First-principles data

crystal; space group; case; method; remark; result; experiment
Pb3HgTe4; P4/mmm; at 8 GPa; r²SCAN; -; relative volume change -12.90 %; -
chalcopyrite-type zinc silicon phosphide; -; -; LDA; doubtful: it includes the strain energy of another functional's geometry; ΔE_f -0.3 eV per atom; formation enthalpy = -0.321 eV/atom